First-principles data

Task: estimate the transition-state theory with Eckart tunneling on r2SCAN-D4//ωB97X-D3(BJ) result for the gas-phase silylation MoH2(EtCp)2 + SiH4 → MoH2(EtCp)(SiH3) + EtCpH (EtCpH: 1-ethylcyclopentadiene) (remark: not checked against measurements; part of the path wasn't followed, so the barrier may be higher; needs a change of spin, so may be far slower).
Answer: log10 of the high-pressure-limit rate constant (cm³ molecule⁻¹ s⁻¹) for the singlet pathway at 100 °C -40.6, log10 of the high-pressure-limit rate constant (cm³ molecule⁻¹ s⁻¹) for the singlet pathway at 200 °C -33.1, log10 of the high-pressure-limit rate constant (cm³ molecule⁻¹ s⁻¹) for the singlet pathway at 300 °C -28.3 and log10 of the high-pressure-limit rate constant (cm³ molecule⁻¹ s⁻¹) for the singlet pathway at 400 °C -25.6

Task: estimate the transition-state theory with Eckart tunneling on ωB97M-V//ωB97X-D3(BJ) result for the protolytic elimination of CH$_3$OH from Si(OCH$_3$)$_3$(OH) + H$_2$O to form Si(OCH$_3$)$_2$(OH)$_2$ in the gas phase (remark: this method missed its lab check on rates).
Answer: log10 rate constant (cm3 molecule-1 s-1, 100 °C, high-P limit) -26.7, log10 rate constant (cm3 molecule-1 s-1, 200 °C, high-P limit) -24.2, log10 rate constant (cm3 molecule-1 s-1, 300 °C, high-P limit) -22.5 and log10 rate constant (cm3 molecule-1 s-1, 400 °C, high-P limit) -21.3

Task: estimate the transition-state theory with Eckart tunneling on PW6B95-D3(BJ)//ωB97X-D3(BJ) result for the gas-phase protolysis Ru(CH3)Cp(CO)2 + HBr → RuCpBr(CO)2 + CH4 (remark: the same calculation in ωB97M-V missed its lab check on rates).
Answer: log10 rate constant (cm3 molecule-1 s-1, 100 °C, high-P limit) -22.9, log10 rate constant (cm3 molecule-1 s-1, 200 °C, high-P limit) -20.9, log10 rate constant (cm3 molecule-1 s-1, 300 °C, high-P limit) -19.6 and log10 rate constant (cm3 molecule-1 s-1, 400 °C, high-P limit) -18.6

Q: What does transition-state theory with Eckart tunneling on PW6B95-D3(BJ)//ωB97X-D3(BJ) give for the gas-phase abstraction Sc(MeCp)3 + OH → Sc(cyclo[C(CH2)CHCHCHCH])(MeCp)2 + H2O (remark: not checked against measurements; in ωB97M-V at 300 °C it's limited by collisions, so only an upper bound; overstated, as the saddle lies below the reactants)?
A: The log10 rate constant (cm3 molecule-1 s-1, 100 °C, high-P limit) is -9.3, the log10 rate constant (cm3 molecule-1 s-1, 200 °C, high-P limit) is -9.2, the log10 rate constant (cm3 molecule-1 s-1, 300 °C, high-P limit) is -9.2 and the log10 rate constant (cm3 molecule-1 s-1, 400 °C, high-P limit) is -9.1.

Task: estimate the transition-state theory with Eckart tunneling on PW6B95-D3(BJ)//ωB97X-D3(BJ) result for the gas-phase abstraction Co(Me-amd)2 + CH3 → Co(CH3NC(CH3)NCH2)(Me-amd) + CH4 (Me-amd: N,N'-dimethylacetamidinate) (remark: not checked against measurements).
Answer: log10 rate constant (cm3 molecule-1 s-1, 100 °C, high-P limit) -18.8, log10 rate constant (cm3 molecule-1 s-1, 200 °C, high-P limit) -17.8, log10 rate constant (cm3 molecule-1 s-1, 300 °C, high-P limit) -17.1 and log10 rate constant (cm3 molecule-1 s-1, 400 °C, high-P limit) -16.5

Task: estimate the transition-state theory with Eckart tunneling on ωB97M-V//ωB97X-D3(BJ) result for the gas-phase reaction of MoI$_4$ with (CH$_3$)$_3$CNH$_2$ to form Mo((CH$_3$)$_3$CNH)I3 by proton transfer and HI elimination (remark: this method missed its lab check on rates).
Answer: log10 rate constant (cm3 molecule-1 s-1, 100 °C, high-P limit) -21.0, log10 rate constant (cm3 molecule-1 s-1, 200 °C, high-P limit) -19.8, log10 rate constant (cm3 molecule-1 s-1, 300 °C, high-P limit) -18.9 and log10 rate constant (cm3 molecule-1 s-1, 400 °C, high-P limit) -18.3

Task: estimate the transition-state theory with Eckart tunneling on r2SCAN-D4//ωB97X-D3(BJ) result for the gas-phase protonolysis CpIn + CH$_3$CH$_2$OH → In(CH$_3$CH$_2$O) + CpH (remark: the same calculation in ωB97M-V missed its lab check on rates).
Answer: log10 rate constant (cm3 molecule-1 s-1, 100 °C, high-P limit) -19.5, log10 rate constant (cm3 molecule-1 s-1, 200 °C, high-P limit) -18.3, log10 rate constant (cm3 molecule-1 s-1, 300 °C, high-P limit) -17.6 and log10 rate constant (cm3 molecule-1 s-1, 400 °C, high-P limit) -17.0

Task: estimate the transition-state theory with Eckart tunneling on ωB97M-V//ωB97X-D3(BJ) result for the gas-phase abstraction Pt(CH3)2(CO)2 + O → Pt(CH2)(CH3)(CO)2 + OH (remark: not checked against measurements).
Answer: log10 rate constant (cm3 molecule-1 s-1, 100 °C, high-P limit) -13.0, log10 rate constant (cm3 molecule-1 s-1, 200 °C, high-P limit) -12.8, log10 rate constant (cm3 molecule-1 s-1, 300 °C, high-P limit) -12.6 and log10 rate constant (cm3 molecule-1 s-1, 400 °C, high-P limit) -12.4

Task: estimate the transition-state theory with Eckart tunneling on ωB97M-V//ωB97X-D3(BJ) result for the gas-phase protonolysis AlH(CH3)2 + (CH3)2NNH2 → AlH(CH3N(CH3)NH)(CH3) + CH4 (remark: this method missed its lab check on rates).
Answer: log10 rate constant (cm3 molecule-1 s-1, 100 °C, high-P limit) -17.3, log10 rate constant (cm3 molecule-1 s-1, 200 °C, high-P limit) -16.9, log10 rate constant (cm3 molecule-1 s-1, 300 °C, high-P limit) -16.7 and log10 rate constant (cm3 molecule-1 s-1, 400 °C, high-P limit) -16.4

Task: estimate the transition-state theory with Eckart tunneling on CCSD(T)//ωB97X-D3(BJ) result for the addition reaction OsO$_4$ + SiH$_2$Cl$_2$ → OsO$_3$(SiH$_2$ClO)Cl in the gas phase (remark: not checked against measurements; may be far slower at low pressure; its basis overbinds saddles with such heavy atoms, so the barrier is probably too low).
Answer: log10 rate constant (cm3 molecule-1 s-1, 100 °C, high-P limit) -29.6, log10 rate constant (cm3 molecule-1 s-1, 200 °C, high-P limit) -26.3, log10 rate constant (cm3 molecule-1 s-1, 300 °C, high-P limit) -24.1 and log10 rate constant (cm3 molecule-1 s-1, 400 °C, high-P limit) -22.6

Q: What does transition-state theory with Eckart tunneling on CCSD(T)//ωB97X-D3(BJ) give for gas-phase abstraction from SiCl(CH$_3$)$_3$ by CH$_3$ to form Si(CH$_3$)$_3$ and CH$_3$Cl (remark: this method's rates of abstraction were about tenfold off measurements)?
A: The log10 rate constant (cm3 molecule-1 s-1, 100 °C, high-P limit) is -36.2, the log10 rate constant (cm3 molecule-1 s-1, 200 °C, high-P limit) is -31.2, the log10 rate constant (cm3 molecule-1 s-1, 300 °C, high-P limit) is -27.9 and the log10 rate constant (cm3 molecule-1 s-1, 400 °C, high-P limit) is -25.7.

Q: What does transition-state theory with Eckart tunneling on ωB97M-V//ωB97X-D3(BJ) give for the gas-phase abstraction MoH2(EtCp)2 + CH3 → MoH2(cyclo[C(CH2CH2)CHCHCHCH])(EtCp) + CH4 (remark: not checked against measurements)?
A: The log10 rate constant (cm3 molecule-1 s-1, 100 °C, high-P limit) is -20.5, the log10 rate constant (cm3 molecule-1 s-1, 200 °C, high-P limit) is -19.2, the log10 rate constant (cm3 molecule-1 s-1, 300 °C, high-P limit) is -18.3 and the log10 rate constant (cm3 molecule-1 s-1, 400 °C, high-P limit) is -17.5.